Calculated properties

crystal & system & method & remark & result \\
\hline
α-Ga2O3 (R-3c) containing 1.3×10²¹ cm⁻³ substitutional Zr on Ga sites (3.12% site fraction) & periodic array of neutral dopants, at the undoped r2SCAN lattice, no spin-orbit coupling & LAK on r2SCAN geometries & not checked against measurements & number of delocalised electrons contributed per dopant 1 \\
bare Ta(110) substrate & ordered monolayer of the thiol C12H23F3S (R-SH → RS* + ½ H2, R = 12,12,12-trifluorododecyl), 4.35 molecules per nm², 1 per cell & optB88-vdW on rev-vdW-DF2 geometries & not checked against measurements & ΔE_rxn per molecule (vs uncoated surface + gas, negative if favourable) -4.09 eV \\
reaction Rh(cod)(Cp)* → Rh(Cp)* + cod* on Rh(100) & cod: 1,5-cyclooctadiene & harmonic transition-state theory on optB88-vdW//rev-vdW-DF2 & the same calculation in rev-vdW-DF2 missed its lab check on barriers; a much lower path may exist; DFT didn't follow the whole path & log10 of the rate constant of the forward reaction in s⁻¹ at 200 °C -7.2; log10 of the rate constant of the forward reaction in s⁻¹ at 300 °C -3.5; log10 of the rate constant of the forward reaction in s⁻¹ at 400 °C -1.0; common logarithm of the rate constant of the back reaction in s⁻¹ per site, at 300 °C and unit coverages -19.5; log10 of the fraction of gas-phase collisions with the surface that lead to reaction at 300 °C -3.9 \\
thermal ALD of Ir on Ir(111) from Ir(hfac)(CO)2, then NH3 & doses: 10 Pa for 2 s then 100 Pa for 10 s, with 5 s purges, hfac: hexafluoroacetylacetonate & a mean-field microkinetic model on r2SCAN+rVV10//rev-vdW-DF2 (worse than guessing on published processes) & this model missed its lab check; the model has no sink for the precursor's carbon, so any that stays limits growth; self-limited growth, with solid C favoured & net Ir gain per ALD cycle at a substrate temperature of 300 °C 0.42 atoms/nm² \\
O vacancy in the interfacial region of orthorhombic Hf0.5Zr0.5O2(100) on amorphous Al2O3 & 2.8 Å into the orthorhombic Hf0.5Zr0.5O2 from interface 2, at a site bonded to 2 Hf + 2 Zr & HSE06 & one site in one model; this method missed its lab check & frozen-geometry +1 → 0 transition level above the valence-band top of orthorhombic Hf0.5Zr0.5O2 4.90 eV; reorganization energy in the final charge state, q = +1 → 0 0.99 eV; frozen-geometry 0 → +1 transition level above the valence-band top of orthorhombic Hf0.5Zr0.5O2 2.87 eV; reorganization energy in the final charge state, q = 0 → +1 1.04 eV; mass-weighted structural difference between the equilibrium geometries in charge states +1 and 0 3.0 amu^½ Å \\
amorphous ternary oxide containing indium and zinc in a mole ratio of 1 to 5 & O atom (neighbours Zn at 1.92 Å (which has 3 O), Zn at 1.94 Å (4 O), In at 2.13 Å (6 O); 3.17 Å from the defect) at interstitial H (charge -1; as H on metal; nearest metals Zn at 1.7 Å, Zn at 1.7 Å, Zn at 1.7 Å, Zn at 3.3 Å and Zn at 3.4 Å) & LAK on r2SCAN geometries & such values missed their lab check; a learned potential made the glass; usually not the lowest form at this charge & C_Q(¹⁷O) -1.83 MHz; asymmetry parameter η of the electric field gradient tensor 0.74 \\
adsorbate-free Ru(0001) & band of the antisymmetric W-F stretch of F bonded to W (one mode per cell) at the reacting site before the step WF4* → WF3* + F* (earlier: WF6 dissociates at its bond to F, then the fragment gives F to the face), 1.0 nm² cell & PBEsol & such values missed their lab check in r2SCAN+rVV10 & harmonic vibrational frequency 662 cm-1 \\
a shorted capacitor of polar (Pca21) Hf0.5Zr0.5O2 (001) between W(110) electrodes & 8 cation planes thick, ordered alloy, bcc W strained to fit the film, abrupt single-domain model, polarization counted from cubic fluorite, with 1 O removed for each outermost cation at its top interface & LDA on r2SCAN+rVV10 geometries & not checked against measurements; such voltages were far off in lab checks, mostly with the wrong sign & (φ_n^top − φ_n^bottom)/e at zero displacement field -0.66 V \\
single-layer WSe2 with an amorphous HfO2 overlayer & O atom (bonded to 3 Hf at 1.99 to 2.17 Å; 0.2 Å from the defect's centre; 6.2 Å into the amorphous HfO2 from the interface) at an O vacancy (charge +2; 6.4 Å into the amorphous HfO2 from the interface) in a stack & PBEsol ΔSCF on HSE06+D3(BJ) geometries & atoms' shifts narrowly missed their lab check; one small model of the interface; includes a wider rearrangement of the stack; an unsure alignment; atoms move off their sites; the defect has rebonded away from its first site & E_B − ⟨E_B⟩ for O 1s (average taken inside the amorphous HfO2 without the defect) 0.63 eV; oxygen 1s chemical shift excluding final-state screening, referred to the average photoemission line inside the amorphous HfO2 film without the defect 0.57 eV; final-state contribution to the O 1s core-level shift relative to the mean line inside defect-free amorphous HfO2 0.06 eV \\
alpha-Al2O3(1-102) bearing 4.1 terminal OH/nm² and 4.1 bridging OH/nm² & etch step *Al + *OH + HF(g) + NH3(g) → *Al-F + H2O(g) + NH3(g) (HF turning OH into H2O, with NH3 as the proton's relay), 1.22 nm² cell & r2SCAN+rVV10 & not checked against measurements; a barrierless path may exist; a better way to the gas may need less; a higher saddle may lie on the way; the saddle covers only a later part of the step & overall energy barrier (largest increase from any state to a subsequent one, including desorption) 2.82 eV \\
pristine TiN(100) & ordered monolayer of the thiol C11H22S (R-SH → RS* + ½ H2, R = undec-10-enyl), 3.74 molecules per nm², 1 per cell & optB88-vdW on rev-vdW-DF2 geometries & not checked against measurements; noisy by about 0.05 eV & φ (uncoated substrate) 3.20 eV \\
amorphous In-Ga-Zn oxide (In:Ga:Zn = 5:1:6) & O atom (bonded to 1 In and 3 Zn; 3.83 Å from the defect) at an O vacancy holding one H (charge -1; as H on metal; the missing O was bonded to 1 In and 2 Zn; nearest metals Zn at 1.9 Å, Zn at 2.0 Å, In at 2.4 Å, In at 2.7 Å and Zn at 2.8 Å) & HSE06 on r2SCAN geometries & such values missed their lab check; a learned potential made the glass; metals trap two of the electrons, and in HSE06 such forms are almost never as stable as charge +1 & C_Q(¹⁷O) -1.77 MHz \\
a-SiO2 with F at an areal density of 4.1 × 10¹⁴ cm⁻² & etch step (*O)SiF3 + HF(g) + H2O(g) → *OH + H2O(g) + SiF4(g) (HF breaking the last Si-O back bond, with H2O as the proton's relay; once the site has reacted with 2 HF), at the Si that starts bonded to F at 1.56, F at 1.57, F at 1.57 and O at 1.60 Å, whose 1.60 Å bond breaks, 1.45 nm² cell & HSE06-D3(BJ)//r2SCAN+rVV10 & one edge is a state of the slab's back; one patch of a glass that a learned potential made; one site of one small amorphous model; the surface is metastable, as it has a lower form & calculated initial thin-slab band gap including surface states 7.71 eV; E_HOMO − E_vac of the slab before reaction -9.67 eV; E_LUMO − E_vac of the slab before reaction -1.96 eV; calculated E_LUMO − E_HOMO of the reacted thin slab (surface states counted, any gas product removed) 7.56 eV; vacuum-aligned highest occupied level of the product slab, free of gaseous products -9.72 eV; position of the slab's lowest empty electronic level after the step and loss of any gaseous product (vacuum level set to zero) -2.16 eV \\
a-HfO2 (6.7 OH/nm²) & N atom (bonded to 2 C and Si, and to Hf of the surface) of intact adsorbed SiH2(NMe2)2, coverage 0.84 per nm² & r2SCAN on r2SCAN+rVV10 geometries & one small patch, and a learned potential made the glass & ground-state partial charge on N from Bader analysis -1.50 e; final-state partial charge on N from Bader analysis, including the charge of the core hole -1.32 e; ΔN_Bader of the adsorbate (core-hole state minus ground state, overestimates charge transfer) 0.14 \\
hydroxylated wurtzite ZnO(0001), with 5.6 bridging OH per nm² & surface Zn atom (bonded to 4 O; 1.3 Å below the adsorbate-free surface's top heavy atom; one of 2 alike) beside intact adsorbed H2O, coverage 0.92 per nm² & PBEsol ΔSCF on r2SCAN+rVV10 geometries & the slab has an unscreened polarization field; the slab's own field lowers the top's lines by roughly 0.2 eV against the substrate's; its calibration, in a metal, may not carry over; a bond of the surface opens & Zn 2p3/2 BE (vs. E_vac of the adsorbate-free surface, one-point calibration to experiment) 1024.45 eV \\
organosilicate glass (SiCOH) with one methyl group to three Si (modelled as Si30C10O55H30) & reaction Si-O + HBr → Si-Br + H-O of one molecule with one Si-O bond, at one 1.62 Å bond picked as typical, with the attacked Si bonded to 4 O, and the leaving O to 2 Si at an angle of 137° to the bond & PBE0-D3(BJ) on r2SCAN+rVV10 geometries & the glass is a bond-switching model & calculated zone-centre energy gap of the cell prior to the molecule's arrival 7.95 eV; calculated Γ-point electronic gap of the cell in the initial state (molecule in place, not yet reacted) 7.12 eV \\